First-principles data

Calculations on rhombohedral La₂PtAl₃ (space group No. 166) (pressure: 2 GPa) with PET-MAD-S 1.6 (machine-learned potential) yield a volume of 20.4 Å³/atom.

Calculations on Tl3In2Cl2Br3 (space group Cm) (-2.4% biaxial strain in the (001) plane) with DFT (PBEsol) yield a volume of 32.8 Å³/atom.